Pnma HfSi(110) on I4/mmm Ba2ZrO4(001)
functional: r²SCAN+rVV10 with HSE06 band edges
remark: this method failed a lab check: a barrier's change between two metals on one substrate
φBn: 0.81 eV
φBp: 3.80 eV

Bi (0001) in contact with scheelite-type CaWO₄ (001)
functional: r²SCAN+rVV10 with HSE06 band edges
φBn: 1.34 eV